DFT results

C2 La2 Mo1 (Pnma, #62)
functional: r²SCAN
per-atom electron population of the occupied La(5d) states: 2.0
per-atom electron population of the occupied La(4f) states: 0.2
occupied La 4f band center relative to the Fermi level: -1.72 eV
per-atom electron population of the occupied Mo(4d) states: 5.0
occupied Mo 4d band center relative to the Fermi level: -2.45 eV
per-atom electron population of the occupied C(2p) states: 3.2

Co1 Fe1 Ga1 Ti1 (F-43m, #216)
functional: r²SCAN
per-atom electron population of the occupied Ga(4s) states: 1.2
band center ε_4s − E_VBM of occupied Ga states: -7.93 eV
per-atom electron population of the occupied Ga(4p) states: 2.7
band center ε_4p − E_VBM of occupied Ga states: -3.85 eV

Ca1 H6 N3 Rb1 (C2/c, #15)
functional: r²SCAN
per-atom electron population of the occupied Rb(4p) states: 6.0
band center ε_4p − E_VBM of occupied Rb states: -10.73 eV
per-atom electron population of the occupied N(2p) states: 4.5
band center ε_2p − E_VBM of occupied N states: -2.76 eV
per-atom electron population of the occupied H(1s) states: 0.4
band center ε_1s − E_VBM of occupied H states: -5.89 eV

C9H11ClCuN6 (Pmn21)
functional: r2SCAN+rVV10
per-atom electron population of the occupied Cu(3d) states: 9.3
band center ε_3d − E_VBM of occupied Cu states: -2.16 eV
per-atom electron population of the occupied C(2p) states: 2.7
band center ε_2p − E_VBM of occupied C states: -5.31 eV
per-atom electron population of the occupied N(2p) states: 3.6
band center ε_2p − E_VBM of occupied N states: -5.44 eV

Ca3Au3Zn2 (Cmcm)
functional: r²SCAN
per-atom electron population of the occupied Au(5d) states: 9.8
occupied Au 5d band center relative to the Fermi level: -4.83 eV
per-atom electron population of the occupied Zn(3d) states: 10
occupied Zn 3d band center relative to the Fermi level: -7.53 eV

Au3 La6 N2 (I4/mmm, #139)
functional: r²SCAN
per-atom electron population of the occupied La(5d) states: 1.9
occupied La 5d band center relative to the Fermi level: -2.17 eV
per-atom electron population of the occupied La(4f) states: 0.2
occupied La 4f band center relative to the Fermi level: -2.27 eV
per-atom electron population of the occupied Au(5d) states: 9.5
occupied Au 5d band center relative to the Fermi level: -4.83 eV

Al2 Si1 Sn1 Sr1 (P3m1, #156)
functional: r²SCAN
per-atom electron population of the occupied Al(3p) states: 1.9
occupied Al 3p band center relative to the Fermi level: -4.26 eV
per-atom electron population of the occupied Sn(5s) states: 1.3
occupied Sn 5s band center relative to the Fermi level: -7.53 eV
per-atom electron population of the occupied Sn(5p) states: 3.4
occupied Sn 5p band center relative to the Fermi level: -2.48 eV

Ba2ZnGa5 (Cmcm)
functional: r²SCAN
per-atom electron population of the occupied Ba(5p) states: 5.9
occupied Ba 5p band center relative to the Fermi level: -13.68 eV
per-atom electron population of the occupied Zn(3d) states: 10
occupied Zn 3d band center relative to the Fermi level: -7.39 eV
per-atom electron population of the occupied Ga(4s) states: 1.2
occupied Ga 4s band center relative to the Fermi level: -6.10 eV